Calculated properties

## gaseous SnF4(thf), name: tetrafluoro(tetrahydrofuran)tin
G0W0@ωB97X-D3(BJ)//ωB97X-D3(BJ) results
remark: not checked against measurements
ionisation energy of occupied level 14, counted from the highest, degenerate levels grouped: 17.8 eV
ionisation energy of occupied level 15, counted from the highest, degenerate levels grouped: 18.4 eV
ionisation energy of occupied level 16, counted from the highest, degenerate levels grouped: 19.2 eV
ionisation energy of occupied level 17, counted from the highest, degenerate levels grouped: 21.1 eV
ionisation energy of occupied level 18, counted from the highest, degenerate levels grouped: 21.2 eV
ionisation energy of occupied level 19, counted from the highest, degenerate levels grouped: 25.2 eV

## gaseous Te(OH)(OtBu), name: (tert-butoxo)(hydroxo)tellurium
G0W0@ωB97X-D3(BJ)//ωB97X-D3(BJ) results
remark: not checked against measurements
ionisation energy of occupied level 14, counted from the highest, degenerate levels grouped: 18.1 eV
ionisation energy of occupied level 15, counted from the highest, degenerate levels grouped: 20.2 eV
ionisation energy of occupied level 16, counted from the highest, degenerate levels grouped: 22.5 eV
ionisation energy of occupied level 17, counted from the highest, degenerate levels grouped: 25.0 eV
ionisation energy of occupied level 18, counted from the highest, degenerate levels grouped: 30.6 eV

## gaseous SbMe2(tBu), name: (tert-butyl)dimethylantimony
G0W0@ωB97X-D3(BJ)//ωB97X-D3(BJ) results
remark: not checked against measurements
ionisation energy of occupied level 14, counted from the highest, degenerate levels grouped: 22.5 eV
ionisation energy of occupied level 15, counted from the highest, degenerate levels grouped: 25.2 eV